First-principles data

uncovered (111) face of copper, surface Cu atom (bonded to 9 Cu, and to Hf of the adsorbate; 0.1 Å below the adsorbate-free surface's top heavy atom; one of 2 alike) beside intact adsorbed HfF4, surface concentration Γ = 1.14 nm⁻² by r2SCAN on r2SCAN+rVV10 geometries -> Cu Bader charge (ground state) -0.20 e, final-state Bader charge of Cu, including the core-hole charge 0.26 e